First-principles data

| crystal | symmetry | method | mean distance from the Pb site to its 16 nearest neighbours [Å] |
|---|---|---|---|
| PbZn<sub>2</sub>N<sub>2</sub> | No. 10 | r2SCAN meta-GGA | 3.067 |